DFT results

formula  space group  system  method  WF [eV]
(101)-oriented Zn<sub>2</sub>Rh<sub>3</sub>Mo surface  P4/mmm  8.2 Å film  r2SCAN  4.30